Si(110), with one H on each top Si atom, etch step (*Si)(*SiH)2SiH + H2O(g) + H2O(g) → (*Si)(*SiH)SiH(OH) + *SiH2 + H2O(g) (H2O breaking the Si-Si chain bond, with a second H2O as the proton's relay), 1.25 nm² cell | HSE06-D3(BJ)//r2SCAN+rVV10 with a CCSD(T) cluster correction (remark: r2SCAN+rVV10 missed its lab check on barriers; a lower path may exist) | activation barrier (from the adsorbed state): 2.25 eV | transition-state energy (relative to the separated reactants): 1.80 eV | reverse barrier (from the adsorbed products): 1.86 eV
pair of neutral Ga and Au atoms in vacuum, lowest electronic state found, classical scattering by the repulsive part of the potential, by centre-of-mass energy | scalar-relativistic ωB97M-V (remark: not checked against measurements) | momentum-transfer cross section (at 100 eV): 4.73 Å² | momentum-transfer cross section (at 300 eV): 3.07 Å² | momentum-transfer cross section (at 1000 eV): 1.72 Å² | momentum-transfer cross section (at 3000 eV): 0.963 Å²
the reaction TaH3* → TaH2* + H* on Si-terminated TaSi2(10-12) | RPBE//rev-vdW-DF2 (remark: the surface itself rearranges) | activation barrier from the adsorbed reactant: 0.15 eV
RuCp2 adsorbed on amorphous SiO2 with 2.1 OSiMe3 and 2.1 OH per nm², coverage 0.69 per nm², intact | r2SCAN+rVV10 (remark: distant slab atoms move, so it may depend on the cell's size; one small patch, and a learned potential made the glass; the surface is metastable, as it has a lower form) | deformation energy of the surface: 0.20 eV | deformation energy of the adsorbate: 0.02 eV | interaction energy of the deformed adsorbate and surface: -1.11 eV | nonlocal dispersion term of the adsorption energy: -0.62 eV
Nb (niobium) [Im-3m], slip by 1/2[11-1] on (112) | RPBE on r2SCAN geometries (remark: not checked against measurements) | unstable stacking fault energy (relaxed only along the normal): 746 mJ/m²
intermetallic LaAu [Pnma], r2SCAN structure, axes b < c < a | DFT-r2SCAN | ballistic conductance per area (across the (001) plane): 0.340 ×10¹⁵ S/m² | ballistic conductance per area (across the (100) plane): 0.300 ×10¹⁵ S/m² | ballistic conductance per area (across the (010) plane): 0.282 ×10¹⁵ S/m² | ballistic conductance per area (across the (110) plane): 0.294 ×10¹⁵ S/m² | ballistic conductance per area (across the (101) plane): 0.343 ×10¹⁵ S/m² | ballistic conductance per area (across the (011) plane): 0.304 ×10¹⁵ S/m²
Cu(P(CH3)3)Cp adsorbed on Cu(111) | rev-vdW-DF2 (remark: this method missed its lab check) | formation energy (against Cu(P(CH3)3)Cp(g)): -1.20 eV | formation energy (against Cu(s), CH4(g), PH3(g) and H2(g)): 6.50 eV
reaction between adsorbed H2O and one oxygen adatom to yield 2 surface-bound OH species on the Al/Sc-terminated (111) face of Al3Sc | rev-vdW-DF2 (remark: this method missed its lab check) | activation barrier from the separately adsorbed reactants: 0.48 eV
4H-SiC(0001) with H on all other sites, reaction N2(g) → N2* (addition to dangling bonds; one N atom bonds to each site) at two neighbouring top atoms (bare Si and bare Si), 0.98 nm² cell | RPBE//r2SCAN+rVV10 (remark: r2SCAN+rVV10 missed its lab check on barriers; a spin crossing wasn't calculated; its electronic state is in doubt) | activation barrier (from the adsorbed state): 0.01 eV | transition-state energy (relative to the separated reactants): 0.26 eV | reverse barrier: 0.46 eV | overall barrier (largest rise from any state to a later one): 0.26 eV
gaseous Nb(O)Me⁻, quartet, anion of: methyloxoniobium | ωB97X-D3(BJ) (remark: a ground state's spin is unsure) | zero-point energy: 0.967 eV | lowest harmonic wavenumber: 108 cm-1 | highest harmonic wavenumber: 3076 cm-1
aqueous cleavage of the Si-Si bond of Si(OSiH3)(SiH3)(OH)-SiH3 (a cluster model of silicon with oxygen) by F⁻, 3 further explicit waters, etchant at 1 mol/L, an alternative to the lowest path found, associative path | LC-ωPBE-D3(BJ)/SMD//B3LYP-D4 (remark: this method missed its lab check) | Gibbs energy barrier at 25 °C (largest rise from the reactants or any minimum reached first): 65.0 kJ/mol
amorphous In2O3, In atom (bonded to 4 O; to 5 O without the defect; 2.92 Å from the defect) at interstitial H (charge -1; as H on metal; nearest metals In at 1.9 Å, In at 2.0 Å, In at 2.9 Å, In at 3.1 Å and In at 3.1 Å) | DFT-r2SCAN (remark: such values missed their lab check, which had only other elements; a learned potential made the glass; usually not the lowest form at this charge; the sign means little, as η is near 1) | quadrupole coupling C_Q of ¹¹⁵In: -112 MHz | field-gradient asymmetry η: 0.99
cleavage of the Si–C bond in SiF3-CH3, a molecular model of low-k organosilicate glass, by the OH⁻ ion in water, 4 further explicit waters, etchant at 1 mol/L, an alternative to the lowest path found, associative path | PBE0-D3(BJ)/SMD//B3LYP-D4 (remark: this method missed its lab check) | Gibbs energy barrier at 25 °C (largest rise from the reactants or any minimum reached first): 133.3 kJ/mol
AlH3 adsorbed on W(110) | detailed balance with unit sticking on r2SCAN+rVV10//rev-vdW-DF2 (remark: the same calculation in rev-vdW-DF2 missed its lab check on binding energies) | log10 of the desorption rate constant in s⁻¹ (200 °C): -25.2 | log10 of the desorption rate constant in s⁻¹ (300 °C): -18.1 | log10 of the desorption rate constant in s⁻¹ (400 °C): -13.1
aqueous-phase scission of the silicon–oxygen bond in SiF3-OSiH3 (a molecular model for SiO2) by H3PO4, 3 further explicit waters, etchant at 1 mol/L, an alternative to the lowest path found, associative path | PBE0-D3(BJ)/SMD//B3LYP-D4 (remark: this method missed its lab check; rough, as a constrained structure stands in for a saddle) | Gibbs energy barrier at 25 °C (largest rise from the reactants or any minimum reached first): 48.0 kJ/mol
surface reaction between Al(CH3)3* and RhCl(CO)2* giving Al(CH3)3Cl* and Rh(CO)2* on rhodium (211) | r2SCAN+rVV10//rev-vdW-DF2 (remark: this method puts whole depositions too far uphill; a pose with a barely broken bond is lower; the slab's lower magnetic state isn't used) | reaction energy (each species adsorbed separately): 0.90 eV
gaseous GaO2⁺, triplet, cation of: gallium dioxide | ωB97X-D3(BJ) (remark: a ground state's spin is unsure) | zero-point energy: 0.116 eV
wurtzite AlN [P63mc], B on Al's site next to C on N's site, charge -1, atom: Al with 3 N at 1.90 to 1.93 Å and 1 C at 1.94 Å, 1.9 Å from the defect | PBEsol ΔSCF on r2SCAN geometries (remark: such values missed their lab check, which had only other elements) | core-level Al 2p binding-energy shift (relative to the perfect crystal): -1.11 eV
HfO2(-111) (monoclinic, hydroxylated, 2.3 terminal OH nm⁻² + 2.3 bridging OH nm⁻²), Cl atom (bonded to Si, and to Hf of the surface; Cl-Si 2.14 Å, Cl-surface Hf 2.99 Å) of intact adsorbed Si(nPr)Cl3, coverage 0.76 per nm² | PBEsol ΔSCF on r2SCAN+rVV10 geometries (remark: its lab check passed, but had no case like this; at best metastable, as a reacted form is lower) | core-level Cl 2p3/2 binding energy (from the vacuum level of the adsorbate-free surface, calibrated to one measured line): 204.85 eV
the reaction SiBr3CH3* → SiBr2CH3* + Br* on Si-terminated tetragonal WSi2(112) | optB88-vdW//rev-vdW-DF2 (remark: not checked against measurements) | reaction energy (each species adsorbed separately): -1.50 eV
a-In–Ga–Zn–O with cation ratio In:Ga:Zn = 2:1:2, O atom (bonded to 1 In, 2 Ga and 1 Zn at 1.85 to 2.25 Å), defect-free, quenched sample 2 | LAK on r2SCAN geometries (remark: such values missed their lab check; a learned potential made the glass) | quadrupole coupling C_Q of ¹⁷O: 2.76 MHz
the aqueous cleavage of the Sn-O bond of Sn(OH)3-OSn(OH)3 (a cluster model of SnO2) by F⁻, 3 further explicit waters, etchant at 1 mol/L, a path on which the metal first binds the new group | ωB97M-V/C-PCM//B3LYP-D4 (remark: this method missed its lab check; includes the metal's uptake of water; the metal may hold too few waters; forms with a further bridge, which can be much lower, were left out) | Gibbs energy of the reactant complex relative to the separated reactants (25 °C): -91.1 kJ/mol | Gibbs energy of the first transition state relative to the separated reactants (Sn-F forms and 2 H transfers, 25 °C): -48.5 kJ/mol | Gibbs energy of the intermediate relative to the separated reactants (with the bond whole and a new group other than water on the metal, 25 °C): -72.3 kJ/mol | Gibbs energy of the second transition state relative to the separated reactants (Sn-O breaks, 25 °C): -71.8 kJ/mol | Gibbs energy of the product complex relative to the separated reactants (25 °C): -94.9 kJ/mol
reaction ClO2F(g) + e⁻ → ClO2⁻(g) + F(g) | B2GP-PLYP-D3(BJ)//ωB97X-D3(BJ) (remark: not checked against measurements) | thermochemical threshold energy at 0 K: -0.03 eV
aqueous [Fe(CN)3(H2O)3], octahedral, doublet, ligand bound by 3 C; ligand, in any protonation state: cyanide | B3LYP-D4/C-PCM with no outer waters | shortest bond length from Fe to the ligand's C: 1.912 Å | longest bond length from Fe to the ligand's C: 1.918 Å | shortest bond length from Fe to water: 2.011 Å | longest bond length from Fe to water: 2.019 Å
a-Al2O3 with an OH site density of 7.2 sites/nm², (tert-butyl)(dimethylamino)dimethylsilane adsorbed, 1.11 nm² cell | HSE06-D3(BJ)//r2SCAN+rVV10 (remark: not checked against measurements; one patch of a glass that a learned potential made; the slab has a lower form) | molecular adsorption energy (negative if bound): -1.16 eV
amorphous InGaZnO4 with a low mass density of 5.24 g cm⁻³, O atom (bonded to 1 In and 3 Zn; 3.64 Å from the defect) at interstitial H (charge -1; as H on metal; nearest metals Zn at 1.6 Å, Zn at 1.8 Å, Zn at 3.3 Å, Ga at 3.4 Å and Ga at 3.7 Å) | HSE06 on r2SCAN geometries (remark: such values missed their lab check; a learned potential made the glass; usually not the lowest form at this charge) | quadrupole coupling C_Q of ¹⁷O: 2.92 MHz
chlorine on Ru sites in the RuAl(110) / Ta-terminated WC-type TaN(0001) coincidence interface, one solute atom per 1.51 nm², matched at 6:10 surface cells, rotated by 24.7°, TaN strained by 1.6% and -0.5% | DFT-PBEsol (remark: the same calculation in r2SCAN missed its lab check; an idealized interface, with no sites tried inside the TaN; the conductor would break within itself first) | Rice-Wang change in the work of separation per solute atom (negative if embrittling) (solute on the RuAl fracture surface): -3.62 eV
a-Si3N4 with 4.3 NH2/nm² and 4.3 NH/nm², reaction RuO4 → RuO4* (in which the surface's Si-N bond parts) at a full inhibitor layer of octylphosphonic acid (bound by OctPO3H2 + NH2* → PC8H18O3* + NH3; 4.3 per nm²), less one molecule per cell,, 1.16 nm² cell | r2SCAN+rVV10 (remark: not checked against measurements; a structure isn't fully relaxed; from a constrained structure, not a true saddle; its edge-sharing tetrahedra may be unusually reactive; its electronic state is in doubt; one patch of a glass that a learned potential made; other bonds change too; the reference layer relaxed to a lower form; the slab has a lower form) | transition-state energy (relative to the separated reactants): 5.08 eV | activation barrier (from the adsorbed state): 5.49 eV | shift of the transition-state energy by the inhibitor (inhibited less uninhibited surface, each at its best site): 4.68 eV
interstitial hydrogen in amorphous gallium zinc oxide (Ga:Zn = 1:2), 156-atom sample no. 3 | HISS + transition-state theory with r2SCAN prefactors (remark: a learned potential made the glass; the activation energy is too high, to judge by measurements) | activation energy of the defect's diffusivity (charge +1, 100 to 400 °C): 1.71 eV | log10 of the diffusivity's Arrhenius prefactor in cm²/s (charge +1, 100 to 400 °C): 0.0
bare Mo(110), reaction OctPO3H2 → C8H18O3P* + H* (by O-H scission; OctPO3H2 = octylphosphonic acid), 1.54 nm² cell, gas at 10 Pa | transition-state theory on r2SCAN+rVV10 (remark: this method missed its lab check on sticking probabilities; crowded by its periodic images) | Arrhenius activation energy of the reaction from the adsorbed state (250 °C): 0.01 eV | log10 of the prefactor of the reaction from the adsorbed state in s⁻¹ (250 °C): 12.9 | log10 of the rate constant of the reaction from the adsorbed state in s⁻¹ (250 °C): 12.7 | log10 of the reverse rate constant in s⁻¹ (250 °C): -4.5 | log10 of the reaction probability per collision (250 °C): 0.0
gaseous AuCl(OH2) | PBE0-D3(BJ) | dipole moment: 7.55 D | HOMO energy: -7.16 eV | calculated HOMO-LUMO gap: 5.33 eV | zero-point energy: 69.0 kJ/mol | standard entropy at 298 K: 311 J/(mol K) | harmonic wavenumber of the strongest infrared band: 527 cm-1
bare C54-TiSi2(001), Cl atom (in Cl4Ta; bonded to Ta, and to Ti of the surface; Cl-Ta 2.43 Å, Cl-surface Ti 2.43 Å; one of 2 alike) of reacted TaCl5 (split into Cl4Ta (on Si and Ti) and Cl (on Ti)), coverage 0.64 per nm² | r2SCAN ΔSCF on r2SCAN+rVV10 geometries (remark: not checked against measurements; the thin slab distorts; the surface is metastable, as it has a lower form; other products may be lower) | core-level Cl 2p3/2 binding-energy shift (relative to Cl bonded to Ta in gaseous TaCl5, the mean over its unlike such atoms, after adding the adsorbate-free surface's work function): -2.81 eV | initial-state part of the Cl 2p3/2 shift (relative to Cl bonded to Ta in gaseous TaCl5, the mean over its unlike such atoms, after adding the adsorbate-free surface's work function): -0.65 eV | final-state (screening) part of the Cl 2p3/2 shift (relative to Cl bonded to Ta in gaseous TaCl5, the mean over its unlike such atoms, after adding the adsorbate-free surface's work function): -2.16 eV